First-principles data

PtCo$_{2}$Si$_{6}$ (space group Immm), fixed Co$_{2}$NiSi$_{6}$ cell by PW91 → DOS within ~0.2 eV of E$_{F}$ 0.278 states/eV per atom